Computed values

* gaseous Ga(SH)3, name: tris(sulfanyl)gallium: ωB97X-D3(BJ) Ga–S distance (center to ligand) 2.184 Å, S–Ga–S interatomic angle 120 degrees
* gaseous GaS⁺, triplet, cation of: gallium monosulfide: ωB97X-D3(BJ) distance between the gallium and sulfur atoms 2.846 Å